Computed values

optB88-vdW//rev-vdW-DF2 predicts that the decomposition of IrF6* to IrF5* + F* over Al/Ir-terminated IrAl(110) in the presence of coadsorbed CH3CH(CH2)CH3 (2.9 nm⁻²) (slab cell with a surface area of 1.02 nm²) (remark: the same calculation in rev-vdW-DF2 missed its lab check on clean surfaces' barriers; the clean surface's value is doubtful) has a transition-state energy relative to that on the clean surface, both referenced to the gas phase of -0.90 eV.

ωB97X-D3(BJ) gives gaseous MgPhCl⁺ (doublet, rearranged, cation of: chloro(phenyl)magnesium) a ZPE of 2.496 eV.

RPBE//rev-vdW-DF2 predicts that the reaction ZrBr4(g) + 2 SiHCl3(g) + 4 H2(g) → ZrSi2(s) + 4 HBr(g) + 6 HCl(g) (remark: this method missed its lab check, putting depositions too far uphill) has a reaction energy (electronic) of 7.92 eV, a ΔG_rxn (200 °C, each gas at 1 bar) of 5.89 eV, a ΔG_rxn (300 °C, each gas at 1 bar) of 5.48 eV and a ΔG_rxn (400 °C, each gas at 1 bar) of 5.07 eV.

r²SCAN+rVV10 gives (001)-oriented polar orthorhombic HfO2 (space group Pca2_1) between short-circuited oxygen-terminated RuO2(100) electrodes (8 cation planes thick, rutile RuO2 strained to fit the film, abrupt single-domain model, polarization counted from cubic fluorite, polarized from bottom to top, with one O moved from the film's outermost layer into the electrode at the top interface, one per 79 Å², neutral cell, planes counted from the interface that the polarization points away from) (remark: not checked against measurements; an electrode reconstructed) an out-of-plane polar displacement of cations relative to anions in cation layer 2 of 0.12 Å, an out-of-plane polar displacement of cations relative to anions in cation layer 3 of 0.19 Å, an out-of-plane polar displacement of cations relative to anions in cation layer 4 of 0.19 Å, an out-of-plane polar displacement of cations relative to anions in cation layer 5 of 0.20 Å, an out-of-plane polar displacement of cations relative to anions in cation layer 6 of 0.20 Å and an out-of-plane polar displacement of cations relative to anions in cation layer 7 of 0.20 Å.

LDA gives antipolar Pbca ZrO2 co-doped with 12.5% V on the cation sublattice and 6.25% N on the anion sublattice (unstressed, disorder represented by a single Zr28V4O60N4 quasirandom cell) (remark: not checked against measurements) a smallest pseudocubic lattice constant of 4.941 Å, a b_pc (a_pc ≤ b_pc ≤ c_pc) of 5.002 Å and a longest pseudocubic lattice parameter of 5.170 Å.

ωB97X-D3(BJ) gives the gas-phase abstraction Co(Me-amd)2 + OH → Co(CH3NC(CH2)NCH3)(Me-amd) + H2O (Me-amd: N,N'-dimethylacetamidinate) (remark: a ground state's spin is unsure) a Hirshfeld charge q(Co) in the first product of 0.37 e.

RPBE on r²SCAN geometries predicts that an extra Ta atom in amorphous W39Si23N38 (relaxed from the largest voids, mean over sites) (remark: not checked against measurements; a learned potential made the glass; the glass settled further at some sites) has a solution energy relative to bulk Ta of -0.33 eV.

r²SCAN+rVV10 predicts that the etch step *ReCl2 + *Cl → ReCl3(g) (the Re is an adatom, and takes Cl from the terrace) on Re(0001) with 3.8 Cl/nm² on the terrace (1.05 nm² slab cell) (remark: not checked against measurements) has a reaction energy to the adsorbed products, before desorption of 0.87 eV.

r²SCAN+rVV10//rev-vdW-DF2 predicts that the reaction 1/2 [Cu(iPr-amd)]2(g) + 1/2 AlCl3(g) → Cu(s) + 1/2 AlCl(g) + CH3CH(CH3)NC(CH3)NC(CH3)CH3(g) + HCl(g) (iPr-amd: N,N'-diisopropylacetamidinate) (remark: this method missed its lab check, putting depositions too far uphill) has a reaction energy (electronic) of 2.46 eV, a ΔG_rxn (200 °C, each gas at 1 bar) of 1.05 eV, a ΔG_rxn (300 °C, each gas at 1 bar) of 0.79 eV and a ΔG_rxn (400 °C, each gas at 1 bar) of 0.53 eV.

LAK on r²SCAN geometries gives an O atom (bonded to 3 Ga; 2.61 Å from the defect) (the higher in coupling of 2 such) at an O vacancy holding two H (charge +2; as one H on metal and a hydroxyl; the missing O was bonded to 3 Ga; nearest metals Ga at 1.9 Å, Ga at 2.0 Å, Ga at 2.1 Å, Zn at 3.0 Å and Ga at 3.1 Å) in amorphous GaZnO_x (Ga/Zn = 5/1) (remark: such values missed their lab check; a learned potential made the glass) a ¹⁷O NMR quadrupolar coupling parameter C_Q of 5.64 MHz.

rev-vdW-DF2 gives N2H4* → NH2NH* + H* on Mo(110) precovered with 5.3 Cl/nm² (slab cell with a surface area of 1.12 nm²) (remark: not checked against measurements; the layer rearranges into a higher form than its reference, and a lower one may exist) an energy of reaction with all species adsorbed separately of -0.91 eV.

binary-encounter-Bethe (BEB) theory on G0W0 levels//ωB97X-D3(BJ) predicts that gaseous GeH2(NH3) (name: amminedihydridogermanium) (remark: not checked against measurements) has a total electron ionization cross section at 50 eV of 8.81 Å², a total electron ionization cross section at 70 eV of 8.71 Å², a total electron ionization cross section at 100 eV of 8.03 Å², a total electron ionization cross section at 200 eV of 5.93 Å², a total electron ionization cross section at 500 eV of 3.30 Å² and a total electron ionization cross section at 1000 eV of 1.96 Å².

HSE06 on r²SCAN+rVV10 geometries gives AlN in the flat-layer P6_3/mmc-type hexagonal structure (planarity imposed), with Zn on 8.33% and Ti on 8.33% of cation sites (lattice-matched in plane to wurtzite (0001), biaxially strained by +1%, one SQS supercell (Al40Zn4Ti4N48)) (remark: not checked against measurements) an energy referenced to the wurtzite film of 285.5 meV per formula unit.

PBEsol (partly with r²SCAN force constants) + T-matrix and Boltzmann transport gives a silicon atom occupying an oxygen lattice site (Si_O) in β-gallium sesquioxide (C2/m) (3-fold O site (2 tetrahedral Ga neighbors), q = 0, off-site Si configuration, n_def = 1e20 cm⁻³, isotropic average) (remark: the same calculation in r2SCAN missed its lab check) a LTC at room temperature with a 20 nm boundary MFP of 4.66 W/mK, a LTC at room temperature with a 100 nm boundary MFP of 7.12 W/mK and a LTC at room temperature with a 1000 nm boundary MFP of 10.7 W/mK.

RPBE//rev-vdW-DF2 gives the reaction Ni(CH3CH(CH2)CH3)(tmeda)Cl* → Ni(CH3C(CH2)CH3)(tmeda)Cl* + H* on Al-terminated Ni2Al3(10-11) (tmeda: tetramethylethylenediamine) (remark: this method puts whole depositions too far uphill; a pose with a barely broken bond is lower) an energy of reaction with all species adsorbed separately of -0.32 eV.

HSE06 ΔSCF on r²SCAN geometries gives F on N's site next to In on Ga's site in wurtzite GaN (P63mc) (charge 0, atom: F with 3 Ga at 1.93 to 2.27 Å and 1 N at 2.50 Å, part of the defect) (remark: such values missed their lab check, which had only other elements) a F 1s BE shift referenced to the fluorine-on-nitrogen defect with charge +2 of -2.04 eV.

HSE06-D3//r²SCAN+rVV10 predicts that B2H6 adsorbed on aminated monoclinic HfO2(001), with 3.8 bridging NH2 and 3.8 bridging OH per nm² (coverage 0.95 per nm², intact) (remark: not checked against measurements; the surface is metastable, as it has a lower form) has an adsorption energy (negative if bound) of -0.46 eV.

DD-r²SCAN gives hydrogen at an interstitial site (H_i) in wurtzite beryllium monoxide (total spin moment of 0 μB in the +1 charge state and 1 μB in the 0 charge state, with a metastable structure in the +1 charge state) (remark: one charge is never the lowest (negative U)) a mass-weighted displacement ΔQ between charge states +1 and 0 of 1.63 amu^½ Å and a ΔR_max between charge states +1 and 0 of 0.87 Å.

PBEsol on HSE06 geometries gives an antimony atom occupying a lanthanum lattice site (Sb_La) in A-type lanthanum sesquioxide (charge +1, spin 1/2, about C3v symmetry, nucleus: La with 7 O at 2.40 to 2.75 Å, 5.65 Å from the atom with the most spin, mean of 3 alike) (remark: this charge is never the stable one; the isotropic part lacks core polarization) a ¹³⁹La Fermi contact hyperfine coupling of 13.7 MHz and a b(¹³⁹La) (A∥ = a_iso + 2b) of 2.43 MHz.

r²SCAN+rVV10 gives the band of the symmetric Si-C stretch of CH3 bonded to Ru and Si (one mode per cell) at the reacting site before the step Cl* + SiMe3* → SiMe3Cl (earlier: SiMe3Cl dissociates at its bond to Cl) on clean Ru(0001) surface (1.0 nm² per periodic cell) an average length of the stretching bonds of 1.923 Å and a Cartesian force constant of the bonded pair projected onto the bond axis of 9.4 eV/Å².

r²SCAN on HSE06 geometries gives the copper–nitrogen complex (Cu_Zn–N_O) in wurtzite zinc monoxide (P63mc) (charge +3, spin 1/2, about Cs symmetry, nucleus: O with 4 Zn at 1.90 to 2.02 Å, 3.02 Å from the atom with the most spin, mean of 2 alike) (remark: may be spin-contaminated) a ¹⁷O nuclear quadrupole coupling e²Qq/h of -1.60 MHz and a spin-up minus spin-down electron count in the atom's Voronoi cell of 0.005 electrons.

TASK predicts that a Si vacancy near the interface of Al2O3 on 4H-SiC(0001) (0.8 Å into the 4H-SiC from interface 1, the Si face, (0001), of 4H-SiC against Al2O3, at a site bonded to 3 C + 1 O) (remark: one site in one model; a metastable level in HSE06; includes a wider rearrangement of the stack; a broken-symmetry spin state; the same calculation in HSE06 missed its lab check) has an E(-1/-2) − E_V in terms of the 4H-SiC valence band edge of 1.35 eV.

HSE06 on r²SCAN geometries predicts that a Zn atom (bonded to 4 O; 2.97 Å from the defect) at an O vacancy holding one H (charge +1; as H on metal; the missing O was bonded to 1 Ga and 3 Zn; nearest metals Zn at 1.9 Å, Zn at 1.9 Å, Ga at 2.4 Å, Zn at 3.0 Å and Ga at 3.4 Å) in amorphous In-Ga-Zn-O (In:Ga:Zn = 1:3:2) (remark: such values missed their lab check; a learned potential made the glass) has a C_Q(⁶⁷Zn) of 36.6 MHz.

HSE06 predicts that a tellurium atom occupying an oxygen lattice site (Te_O) in cubic diindium trioxide (charge +1, spin 1/2, about C1 symmetry, nucleus: O with 3 In at 2.18 to 2.22 Å and 1 Te at 2.25 Å, 2.25 Å from the atom with the most spin) (remark: this charge is never the stable one) has a ¹⁷O isotropic hyperfine coupling constant of -155 MHz, a uniaxial hyperfine constant b of the oxygen-17 nucleus (A∥ = a + 2b) of -41.6 MHz, a ¹⁷O nuclear quadrupole coupling e²Qq/h of -4.23 MHz, an asymmetry parameter η of 0.38, a spin-up minus spin-down electron count in the atom's Voronoi cell of 0.262 electrons and a net s-electron spin within the atom's projector augmented-wave sphere of 0.019 electrons.

r²SCAN+rVV10 gives Re_4 on α-cristobalite SiO2(101) with 4.9 F/nm² (lowest-energy flat-lying configuration) a min. d(Re–Re), intracluster of 2.25 Å, a nearest-neighbour distance to surface F of 2.35 Å, a sum of the Bader charges of the cluster atoms of 0.13 e, a net spin magnetization of the cluster by Hirshfeld partitioning of 2.0 μB and a cluster–substrate binding energy excluding the relaxation of the detached cluster (positive = bound) of 0.96 eV.

r²SCAN+rVV10 on rev-vdW-DF2 geometries predicts that an ordered monolayer of the silanetriol C8H20O3Si (O-H* + R-Si(OH)3 → O-Si(OH)2R* + H2O, R = octyl) on hydroxylated monoclinic ZrO2 (-111) with a bridging OH coverage of 4.5 per nm² (coverage 2.25 molecules nm⁻², 1 per surface cell) (remark: not checked against measurements; the silanes aren't cross-linked; protons moved, so the layer isn't quite the equation's product; includes a rearrangement of the surface) has a grafting energy per molecule from the vapour onto the ungrafted surface (favourable when negative) of -2.09 eV.

r²SCAN with HSE06 band edges predicts that Pb on C's site in Si2CN4 (Aea2) (with chemical potentials relative to the elements of 0 eV for Pb and 0 eV for C) (remark: a lower state may be missing; the host itself is unstable; the chemical potentials are unsure; not converged with the cell's size; an unsure finite-size correction; not checked against measurements) has an E_f(q = -4, E_F = E_VBM) of 22.78 eV.

harmonic transition-state theory on RPBE//rev-vdW-DF2 predicts that the reaction CH2CH(CH2)NH* → CH2CH(CH2)N* + H* on Al-terminated NiAl(100) has a 200 °C forward rate constant, log10(k/s⁻¹) of -3.2, a 300 °C forward rate constant, log10(k/s⁻¹) of -0.3, a 400 °C forward rate constant, log10(k/s⁻¹) of 1.8 and a log10(k_rev/s⁻¹) at 300 °C, per site at unit coverages of 1.3.

HSE06 predicts that N-vacancy defect near the interface between SiO2 and GaN(1-100) (GaN side of interface 1, d = 0.5 Å, NN = 3 Ga + 1 Si) (remark: one site in one model; one charge is only metastable; this method missed its lab check) has a vertical CTL from q = -2 to q = -1 with respect to the GaN VBM of 3.41 eV, an E_relax after vertical transition (-2 → -1) of 0.72 eV and a mass-weighted displacement ΔQ between charge states -1 and -2 of 2.9 amu^½ Å.

r2SCAN predicts that an In atom (bonded to 6 O; to 5 O without the defect; 3.78 Å from the defect) at an O vacancy (charge +2; the missing O was bonded to 2 In and 1 Zn; nearest metals In at 2.3 Å, Zn at 2.4 Å, In at 2.6 Å, Zn at 2.9 Å and In at 3.1 Å) in amorphous In-Ga-Zn-O (In:Ga:Zn = 4:1:1) (remark: not checked against measurements; a learned potential made the glass; without the cell's charged background, about 0.2 eV higher per unit of positive charge; with the core hole its sign may differ) has an In 1s XPS binding energy shift (initial-state approximation) referenced to the mean of all In sites in the defect-free film of 0.15 eV and an initial-state In 1s core-level binding energy shift relative to the same atom in the defect-free structure of 0.04 eV.

r²SCAN+rVV10 on r²SCAN geometries gives nickel interstitial in amorphous GeO2 (in charge state 0, mean value across supercells) (remark: not checked against measurements; a learned potential made the glass; charge or spin leaves the guest in some cells; an electronic state is unsure) a migration energy barrier to a distance of 10 Å, referenced to the lowest site of 2.39 eV.

HSE06 ΔSCF on r²SCAN+rVV10 geometries gives an F atom (bonded to Ti of the surface; F-surface Ti 1.77 Å) of reacted XeF2 (split into Xe (with no bond to the surface) and 2 × F (on Ti)) on bare anatase TiO2(101) (coverage 0.86 per nm²) (remark: not checked against measurements; other products may be lower) a ΔBE(F 1s) vs. F bonded to Xe in XeF2(g) of -1.97 eV.